{"compound": "Al1 Y2(010) surface", "space_group": "Pnma, orthorhombic", "system": "5.1 Å slab", "method": "DFT (r2SCAN)", "work function [eV]": 3.1}